{"formula": "bare W(110) surface", "case": "ordered monolayer of the amine C12H27N (R-NH2 → RNH2*, R = dodecyl), 4.04 molecules per nm², 2 per cell", "xc": "r2SCAN+rVV10 on rev-vdW-DF2 geometries", "remark": "not checked against measurements", "ΔE_rxn per molecule (vs uncoated surface + gas, negative if favourable) [eV]": -2.20, "Φ_bare [eV]": 5.02}